Pd3Mg (space group I4/mmm) by DFT-HSE06 → volume 15.4 Å^3/atom